Computed values

PBE0@PBE predicts that Ge2N2O (Cmc21) (-0.5% biaxial strain in the (001) plane) has a calculated energy band gap of 5.05 eV.